Calculated properties

When a boron-on-nitrogen antisite (B_N) in cubic BN (net spin 2 μB at charge 0 and 1 μB at charge -1) is calculated with HISS (remark: the spin is unsure; from an extrapolated curve; such barriers missed their lab check, and real ones can be far lower), the classical capture barrier from the configuration-coordinate curves (electron capture at charge 0) is 2.04 eV and the classical capture barrier from the configuration-coordinate curves (hole capture at charge -1) is 1.69 eV.
We ran HSE06 on r2SCAN geometries on an In atom (neighbours O at 2.05, 2.11, 2.13, 2.25 and 2.26 Å; nearest metal Ga at 3.01 Å; 5.11 Å from the defect) at an O vacancy with one H 3.7 Å away (charge 0; as H on metal; the missing O was bonded to 3 Ga; the metals nearest to the vacant site are Ga at 1.8 Å, Ga at 1.9 Å, In at 2.7 Å, Ga at 2.9 Å and Ga at 3.8 Å) in amorphous In-Ga oxide (In:Ga = 1:2) (remark: a learned potential made the glass; this form is never the stable one in HSE06) and found that its net s spin on the atom (in its PAW sphere) is 0.002 electrons, its net p spin on the atom (in its PAW sphere) is 0.001 electrons and its net d spin on the atom (in its PAW sphere) is 0.000 electrons.
We ran r2SCAN on r2SCAN+rVV10 geometries on a surface Ga atom (bonded to 5 O, and to O of the adsorbate; 1.7 Å below the adsorbate-free surface's top heavy atom) beside reacted HCOOH (split into CHO2 (on Ga) and H (on O)) on β-phase Ga2O3 (010) facet with a hydroxyl layer of 5.8 terminally bound and 5.8 bridge-bonded OH per nm² (coverage 0.73 per nm²) (remark: other products may be lower) and found that its Bader charge of Ga (ground state) is 2.01 e and its Bader charge of Ga (with the core hole, counting its charge) is 2.42 e.
We ran HISS on the V_Ga(H)_3 defect near the interface of an Al2O3 overlayer on GaN(0001) (0.8 Å into the GaN from interface 1, the Ga face, (0001), of GaN against Al2O3) (remark: one site in one model; the defect moves or rebonds away from this site; includes a wider rearrangement of the stack; an unsure charge correction; not checked against measurements) and found that its passivation reaction energy (negative if exothermic) exchanging atoms with H2 molecules (Fermi level at mid-gap of GaN) is -7.13 eV.
We ran ωB97M-V/SMD//B3LYP-D4 on Si-Cl bond breaking on halogen-etched silicon with H2O as the attacking species (Si(SiH3)3-Cl cluster, aq.) (1 further explicit water, in pure water, direct path with no adduct) (remark: this method missed its lab check) and found that its electronic energy of the reactant complex relative to the separated reactants is -23.7 kJ/mol and its electronic energy of the product complex relative to the separated reactants is 1.6 kJ/mol.
We ran LAK on r2SCAN geometries on a Zn atom (neighbours O at 2.00, 2.13 and 2.14 Å; H at 1.65 Å; nearest metal Zn at 2.81 Å; 1.65 Å from the defect) at an O vacancy holding one H (charge 0; as H on metal; the missing O was bonded to 1 Ga and 2 Zn; nearest metals Zn at 1.7 Å, Ga at 1.9 Å, Zn at 2.3 Å, Zn at 3.2 Å and Zn at 3.4 Å) in amorphous gallium-zinc oxide (1:2 Ga:Zn) (remark: a learned potential made the glass; it may ionize in a larger cell; this form is never the stable one in HSE06) and found that its net s spin on the atom (in its PAW sphere) is -0.002 electrons, its net p spin on the atom (in its PAW sphere) is 0.013 electrons and its net d spin on the atom (in its PAW sphere) is 0.023 electrons.
We ran RPBE on r2SCAN+rVV10 geometries on isolated Re atom on a suspended pristine 1T-PtS2 monolayer (remark: the same calculation in r2SCAN+rVV10 missed its lab check; may not be converged) and found that its energy relative to the free atom (at the transition state for passing through) is -2.59 eV.
When the reaction WCl4* → WCl3* + Cl* (further dissociation; following WCl5 → WCl4* + Cl*; the grafted W is bonded to four Rh of the surface) on unpassivated Rh(111) surface (0.99 nm² cell) is calculated with transition-state theory on r2SCAN+rVV10 (remark: not checked against measurements; r2SCAN+rVV10's magnetism here may be an artefact), the log10 of the rate constant of crossing the barrier in s⁻¹ (100 °C) is 10.2, the log10 of the rate constant of crossing the barrier in s⁻¹ (200 °C) is 10.7, the log10 of the rate constant of crossing the barrier in s⁻¹ (300 °C) is 11.1 and the log10 of the rate constant of crossing the barrier in s⁻¹ (400 °C) is 11.3.
When the polar Pca2₁ phase of HfO2 with 6.25 cat.% Y and compensating vacancies on 1.56% of O sites ((001) film at +2% biaxial strain, one quasi-random Hf30Y2O63 cell, uniform polarization reversal with the polar and spacer layers swapping roles) is calculated with DFT (LDA) (remark: not checked against measurements; probably an upper bound), the switching barrier is 28.4 meV per formula unit.
We ran r2SCAN+rVV10 on the reaction Ga(C2H5)2* → GaC2H5* + H* + C2H4(g) (β-hydride elimination; the group's β H atom goes to a surface Ga atom that is three or more bonds from its site) at two bonded surface atoms (Ga-H and P-Ga(C2H5)2) on otherwise clean GaP(110) surface (1.25 nm² cell) and found that its length of the new H-Ga bond in the product is 1.99 Å.
When S on N's site next to a vacancy of Ga in wurtzite GaN (P63mc) (charge 0, spin 1, about C1 symmetry, nucleus: S with 3 Ga at 2.25 to 2.29 Å, part of the defect, 3.07 Å from the atom with the most spin) is calculated with DFT-HSE06 (remark: the isotropic part lacks core polarization), the principal ³³S hyperfine value (smallest in size) is 15.2 MHz, the principal ³³S hyperfine value (middle in size) is 16.4 MHz and the principal ³³S hyperfine value (largest in size) is 22.6 MHz.
We ran DFT-PBEsol on the polar Pca2₁ phase of HfO2 with 12.5 cat.% Sc and compensating vacancies on 3.12% of O sites ((111) film at -2% biaxial strain, one quasi-random Hf28Sc4O62 cell, uniform polarization reversal with the polar and spacer layers swapping roles) (remark: not checked against measurements) and found that its switching barrier is 68.7 meV per formula unit, its energy of the reversed state relative to the start, with the dopants left in place is 41.8 meV per formula unit and its spontaneous polarization (half the charge switched along c) is 51.0 μC/cm².